Calculated properties

crystal; case; theory; remark; initial-state O 1s core-level binding energy shift relative to the O average in the defect-free film [eV]; initial-state O 1s core-level binding energy shift relative to the same atom in the defect-free structure [eV]
amorphous InGaZnO4 (cooled at 270 K/ps); "O atom (bonded to 3 Ga and 1 Zn; to 2 Ga and 1 Zn without the defect; 2.48 Å from the defect) at interstitial H (charge -1; as H on metal; nearest metals Ga at 1.7 Å, In at 2.0 Å, In at 2.7 Å, Ga at 3.1 Å and Ga at 3.1 Å)"; r2SCAN meta-GGA; "not checked against measurements; a learned potential made the glass; usually not the lowest form at this charge; without the cell's charged background, about 0.2 eV higher per unit of positive charge; with the core hole its sign may differ"; 0.40; -0.17